Calculated properties

Q: What does LDA on r²SCAN+rVV10 geometries give for a free-standing HfO2 slab (parent phase: polar orthorhombic Pca21, orientation: (111), cation layers: 6) (polar c axis, 1 OH⁻ and 1 H⁺ on the positive and negative faces respectively, doping 2 Al_Hf and 1 O vacancy per 45 Å², dopants at the positive-face surface cation layer) (remark: the same calculation in r2SCAN+rVV10 missed its lab check; includes a lasting rearrangement of the host; the doped film is only metastable with the dopants in the middle)?
A: The segregation energy E_seg relative to the slab centre (negative = favourable) is -0.884 eV per Al.